First-principles data

DFT (r2SCAN) gives SrMg2Ni2 (space group I4/mmm) a shear modulus G of 27.6 GPa, a Young's modulus of elasticity of 71.1 GPa, a Poisson ratio of 0.29, a density of 4.17 g/cc, a bulk modulus of 56.0 GPa and a universal anisotropic index of 0.15. DFT (r2SCAN) predicts that Y11Ag4In9 (space group Cmmm) has an Y 4d PDOS per atom integrated over occupied states of 2.1, a barycentre of the filled part of the Y 4d band referenced to the Fermi energy of -2.01 eV, an Ag 4d PDOS per atom integrated over occupied states of 9.7, a barycentre of the filled part of the Ag 4d band referenced to the Fermi energy of -5.67 eV, an In 5s PDOS per atom integrated over occupied states of 1.2 and a barycentre of the filled part of the In 5s band referenced to the Fermi energy of -5.84 eV. r²SCAN+U shifted to the HSE06 gap predicts that RbFePaO4 (space group Imma) has a photon energy at which the direct absorption coefficient reaches 1 μm⁻¹ of 3.87 eV, a computed offset of the absorption onset above the band gap of 0.28 eV, a photon energy at which the direct absorption coefficient reaches 10 μm⁻¹ of 4.34 eV, a direct-transition absorption coefficient α(589 nm) of 0.00 per μm and an ideal solar cell efficiency η (thickness L = 0.5 μm, direct absorption) of 0.3 %. DFT (r2SCAN) gives La5RuIn (space group P4/mmm) an interband part of Im ε(ω) at a photon energy of 0.5 eV of 85, an interband part of Im ε(ω) at a photon energy of 0.75 eV of 50, an interband part of Im ε(ω) at a photon energy of 1 eV of 38, an interband part of Im ε(ω) at a photon energy of 1.25 eV of 36, an interband part of Im ε(ω) at a photon energy of 1.5 eV of 28 and an interband part of Im ε(ω) at a photon energy of 2 eV of 20. r²SCAN+rVV10 gives Pa4TcTe2Se (space group P2/m) a computed band gap with SOC of 0.00 eV. DFT (r2SCAN) predicts that Hf7Co2Sn2 (space group Imm2) has an intraband plasma frequency of 3.49 eV, a root mean square (RMS) electron velocity on the Fermi surface of 3.46 ×10⁵ m/s, a product of electrical resistivity ρ and carrier mean free path λ of 14.6 ×10⁻¹⁶ Ω m², a minimum plasma energy ħω_p of 1.38 eV, an ωp,max of 5.56 eV and a product of bulk resistivity and mean free path (ρ0λ) along the optimal axis of 6.02 ×10⁻¹⁶ Ω m². DFT (r2SCAN) gives Tm3CuO6 (space group P-1) a closest Cu–O contact distance of 1.83 Å and a closest Tm–O contact distance of 2.16 Å. r²SCAN+rVV10 gives Cs4TeSe (space group P4/mmm) a closest Cs–Se contact distance of 3.66 Å and a closest Cs–Te contact distance of 3.79 Å. DFT (r2SCAN) predicts that TiMn2Al5 (space group I4/mmm) has a DOS(EF) of 0.28 per eV per atom. r²SCAN+rVV10 gives Cs2SiOSe2 (space group C2/m) an energy spacing of the two uppermost valence bands of 0.00 eV. r²SCAN+rVV10 predicts that C10H8Hg2N6S4 (space group C2/c) has an average electron effective mass of 2.30 mₑ. r²SCAN+U gives K2Fe(HPO4)(H2PO4)F2 (space group P21) a mean Fe spin magnetic moment including the spin polarization it induces of 5 μB. DFT (r2SCAN) predicts that Y6GaSe3S2 (space group C2/m) (remark: metallic, and in good metals electrons carry most of the heat) has a ratio of bulk modulus to shear modulus of 1.59, a longitudinal sound velocity vL of 5.23 km s⁻¹, a transverse sound velocity of 3.06 km s⁻¹, a mean acoustic wave velocity of 3.39 km s⁻¹, a Debye temperature of 353 K and a κ_min of 0.77 W/(m K). DFT (r2SCAN) gives La2Ru2Ir3B4 (space group Fmmm) an interband part of Im ε(ω) at a photon energy of 0.5 eV of 35, an interband part of Im ε(ω) at a photon energy of 0.75 eV of 27, an interband part of Im ε(ω) at a photon energy of 1 eV of 33, an interband part of Im ε(ω) at a photon energy of 1.25 eV of 24, an interband part of Im ε(ω) at a photon energy of 1.5 eV of 18 and an interband part of Im ε(ω) at a photon energy of 2 eV of 18. r²SCAN+U shifted to the HSE06 gap gives perovskite NaFeF3 a refractive index extrapolated to infinite wavelength of 1.47, an electronic part of the relative permittivity (εel) of 2.17, a 589 nm refractive index of 1.48, a long-wavelength birefringence of 0.003, a birefringence at 589 nm of 0.003 and an Abbe value of 63. r²SCAN+rVV10 predicts that YAuSb (space group P3m1) has an Y 4d PDOS per atom integrated over occupied states of 2.1, a barycentre of the filled part of the Y 4d band referenced to the Fermi energy of -2.73 eV, an Au 5d PDOS per atom integrated over occupied states of 9.6, a barycentre of the filled part of the Au 5d band referenced to the Fermi energy of -5.36 eV, a Sb 5s PDOS per atom integrated over occupied states of 1.6 and a barycentre of the filled part of the Sb 5s band referenced to the Fermi energy of -10.16 eV. DFT (r2SCAN) predicts that ScNb2Al (space group P4/mmm) has a volume-normalized absorption cross section of a small nanosphere in water (400–700 nm) of 13 μm²/μm³ and a volume-normalized absorption cross section of a small nanosphere in water (700–1350 nm) of 4.3 μm²/μm³. DFT (r2SCAN) predicts that Ca3NiIn3Sn2 (space group P-62m) has a PDOS(EF) of calcium 3d orbitals per eV per atom of Ca of 0.20, a PDOS(EF) of nickel 3d orbitals per eV per atom of Ni of 0.17, a PDOS(EF) of indium 5s orbitals per eV per atom of In of 0.048, a PDOS(EF) of indium 5p orbitals per eV per atom of In of 0.23, a PDOS(EF) of tin 5s orbitals per eV per atom of Sn of 0.006 and a PDOS(EF) of tin 5p orbitals per eV per atom of Sn of 0.35. DFT (r2SCAN) gives Nb2VPd (space group P4/mmm) a PDOS(EF) of niobium 4d orbitals per eV per atom of Nb of 1.08, a PDOS(EF) of vanadium 3d orbitals per eV per atom of V of 1.09 and a PDOS(EF) of palladium 4d orbitals per eV per atom of Pd of 0.38. DFT (r2SCAN) predicts that LaY2Co2 (space group C2/c) has a ⟨μ_spin(Co)⟩ within atomic spheres of 1.13 μB. DFT (r2SCAN) predicts that Sr7Al10 (space group R-3m) has a real part of the dielectric constant at a wavelength of 633 nm of -0.57 and an imaginary part of the relative permittivity at 633 nm of 21. DFT (r2SCAN) gives Sc4Ru2RhSn (space group R-3m) a ⟨q_Bader⟩(Sc) of 1.51 e, a ⟨q_Bader⟩(Ru) of -1.63 e, a ⟨q_Bader⟩(Rh) of -1.68 e and a ⟨q_Bader⟩(Sn) of -1.11 e. DFT (r2SCAN) predicts that Sr2AgAu4Ga3 (space group P-4m2) has an energy width ΔE of the hyperbolic window of 0.00 eV and a mean interband ε″ (800–2500 nm) of 33. DFT (r2SCAN) gives AcPtAl2Ge (space group I4mm) a DOS(EF) of 0.26 per eV per atom. hybrid DFT (HSE06) predicts that Na2BaVSe4 (space group I-42m) has a computed smallest direct band-gap energy Eg,dir of 1.57 eV. r²SCAN+rVV10 gives Cs3Sn2I4Br3 (space group Imm2) an E_hull of 20 meV atom⁻¹, a cohesive energy of 2.92 eV atom⁻¹, a density of 4.25 g/cc and a formation energy with SOC of -1.283 eV atom⁻¹. r²SCAN+rVV10 gives MnGeTe4 (space group P2/m) a Mn spin moment magnitude (with SOC) of 3.47 μB and a total spin moment M_spin with spin–orbit coupling (SOC) of 2.92 μB per formula unit. r²SCAN+rVV10 predicts that C12H10Cl2CsN2O4 (space group P-1) has an E_hull of 339 meV atom⁻¹, a cohesive energy of 4.87 eV atom⁻¹ and a density of 2.03 g/cc. DFT (r2SCAN) gives CeRu4Sn6 (space group I-42m) a closest Ru–Sn contact distance of 2.59 Å and a closest Ce–Ru contact distance of 3.26 Å. r²SCAN+rVV10 gives the 121Sb Mössbauer spectrum of Sr2SbCl (space group I41/amd) a Sb Mössbauer shift δ (w.r.t. InSb) of 1.44 mm/s, an eQV_zz(Sb) of 0.97 mm/s, a main component Vzz of the EFG tensor at Sb of -2.21 ×10²¹ V/m² and an asymmetry parameter η of the Sb EFG tensor of 0.00. r²SCAN+rVV10 gives Ba3CaTe4 (space group P2/c) a shear modulus G of 19.8 GPa, a Young's modulus of elasticity of 49.7 GPa, a Poisson ratio of 0.26, a density of 4.95 g/cc, a bulk modulus of 34.2 GPa and a universal anisotropic index of 1.3. r²SCAN+rVV10 predicts that CeAcS3 (space group Pnma) has a Ce spin moment magnitude (with SOC) of 0.97 μB.